Simulation summary

cubic IrAg₇ [Fm3̄m], -1.5% biaxial strain in the (001) plane / DFT (r2SCAN) / DOS within ~0.2 eV of E_F: 0.355 states/eV per atom / E_strain: 2.683 meV/atom / average in-plane normal stress (+ tensile, − compressive): -1.741 GPa
NaRhS2 [P-3m1], -1% uniaxial strain along [11-20] / r2SCAN+D3(BJ)-ATM / E_strain: 0.742 meV/atom / applied uniaxial stress (σ > 0 for tension): -1.351 GPa
rhombohedral silver fulminate (AgNCO), at 12 GPa / r2SCAN+D3(BJ)-ATM (remark: without LO-TO splitting) / highest Γ-point phonon frequency: 2240 cm^-1
TiCuZnIn [F-43m] / DFT (r2SCAN) / formation energy: -0.06 eV/atom